Simulation summary

SnBiSbS4 in I-4m2 by PBE (remark: doubtful: it includes the strain energy of another functional's geometry) => formation energy -0.25 eV/atom
alpha-PbO2-type SnO₂ in Pbcn, -1% isotropic strain within the (010) plane by PET-MAD-S 1.6 (machine-learned potential) => energy relative to the unstrained cell 2.582 meV/atom, mean in-plane stress, positive in tension -3.385 GPa